Calculated properties

Within SG4, As substituting for Te (site 1 of 2) in ScInTe2 [R3m] (1 in 14) is found to have a density of states within about 0.4 eV of the Fermi level of 0.156 states/eV per atom.
Within r²SCAN, PdAu2Sn4 [C2/m, #12] is found to have a density of states within about 0.4 eV of the Fermi level of 0.388 states/eV per atom.
Pd substituting for Au in TiAu2 [I4/mmm] (1 in 18) was studied in N12, where its density of states within about 0.4 eV of the Fermi level equals 0.814 states/eV per atom, its net spin moment of the cell equals 0.005 μB and its largest spin moment on one atom equals 0.001 μB.
A substitutional zinc impurity at the copper site (site 2 of 2) in SrCu [P6_3/mmc, #194] (1 in every 16 substituted) was studied in r2SCAN+rVV10 (remark: doubtful), where its density of states within about 0.4 eV of the Fermi level equals 0.597 states/eV per atom.
Within optB86b-vdW, NbWAlC [P-3m1, #164] is found to have a density of states within about 0.4 eV of the Fermi level of 0.423 states/eV per atom.
Within OFR2, Cd2YAg [Imm2, #44] is found to have a density of states within about 0.4 eV of the Fermi level of 0.418 states/eV per atom.
A neutral germanium vacancy defect in V6GeSb [Pm-3, #200] (32 atoms per supercell) was studied in r²SCAN, where its density of states within about 0.4 eV of the Fermi level equals 1.126 states/eV per atom.
Within r²SCAN, Pt3RhNi2Al6 [I4mm] is found to have a density of states within about 0.4 eV of the Fermi level of 0.364 states/eV per atom.
A neutral Zr-on-Ag antisite in Zr2AgAl [P4/mmm] (32-atom cell) was studied in HSE, where its density of states within about 0.4 eV of the Fermi level equals 0.623 states/eV per atom.
Within rev-vdW-DF2, WTe3 [P21/m] is found to have a density of states within about 0.4 eV of the Fermi level of 0.432 states/eV per atom.
Rh substituting for Ir (next to 6 Gd and 3 In) in GdIrIn [P31m] (1 in 9) was studied in GGA-PBEsol, where its density of states within about 0.4 eV of the Fermi level equals 0.701 states/eV per atom, its spin polarisation near the Fermi level equals -3.98 %, its net spin moment of the cell equals 63.55 μB and its largest spin moment on one atom equals 6.988 μB.
Within vdW-DF-cx, Pd4Ni5 [I4/mmm, #139] is found to have a density of states within about 0.4 eV of the Fermi level of 1.487 states/eV per atom, a spin polarisation near the Fermi level of -59.03 % and a largest spin moment on one atom of 0.747 μB.
FeRh4AuGa2 [P4/mmm] was studied in WC, where its density of states within about 0.4 eV of the Fermi level equals 0.781 states/eV per atom, its spin polarisation near the Fermi level equals 4.91 % and its largest spin moment on one atom equals 3.075 μB.
Within GGA-PBEsol, a neutral gallium vacancy defect in BaPtGa [P2_13, #198] (24 atoms per supercell) is found to have a density of states within about 0.4 eV of the Fermi level of 0.569 states/eV per atom.
Within WC, a substitutional antimony impurity at the palladium site (site 2 of 2) in D022 Pd3In (16.7% Sb-doped) is found to have a density of states within about 0.4 eV of the Fermi level of 0.409 states/eV per atom.
Within r²SCAN, a substitutional niobium impurity at the titanium site (15-fold site) in Ti3Pt2Si3 [Cmcm, #63] (1 in every 18 substituted) is found to have a density of states within about 0.4 eV of the Fermi level of 0.536 states/eV per atom.